At the r²SCAN ΔSCF on r²SCAN+rVV10 geometries level, a W atom (in Cl4W; bonded to 4 Cl, and to 2 O of the surface) of the adsorbed product of the step O-H* + O-WCl5* → (O)2WCl4* + HCl (earlier: WCl6 binds at O-H and loses Cl as HCl) on OH-terminated amorphous SiO2 (4.1 OH nm⁻²) (coverage = 0.69/nm2) (remark: not checked against measurements; one small patch, and a learned potential made the glass; the surface is metastable, as it has a lower form; the product may have lower forms; less sure for a transition metal in a compound) shows a W 4f7/2 BE shift, initial-state part (reference: W bonded to 6 Cl in gas-phase WCl6) of -0.12 eV.